Simulation summary

- CdS in P63mc, (10-10) IDB*, 3% tensile strain normal to the plane, including the work done against the constant normal stress, periodic repeat of 30 Å: HSE06 on r2SCAN geometries (remark: not checked against measurements) computed bandgap of the fault-free crystal 2.083 eV
- BeO in P63mc, (10-10) IDB*, 3% compressive strain normal to the plane, including the work done against the constant normal stress, periodic repeat of 30 Å: TASK on r2SCAN geometries (remark: not checked against measurements) computed bandgap of the fault-free crystal 10.13 eV
- ZnO in P63mc, I1-type BSF on (0001), periodic images 50 Å apart: HSE06 on r2SCAN geometries computed bandgap of the fault-free crystal 2.544 eV
- SiC in F-43m, (110) APB, after in-plane rigid-body translation from the ideal structure, repeat period 30 Å: r²SCAN (remark: not checked against measurements) computed bandgap of the fault-free crystal 1.723 eV
- InP in P63mc, (11-20) prismatic stacking fault, fault vector 1/2[1-101], fault spacing 29 Å: HSE06 on r2SCAN geometries (remark: not checked against measurements) computed bandgap of the fault-free crystal 1.413 eV